Simulation summary

YCo₂BGe(100) surface (I4mm, tetragonal), 5.6 Å thick film
functional: DFT-PBEsol
calculated band gap: 0.0 eV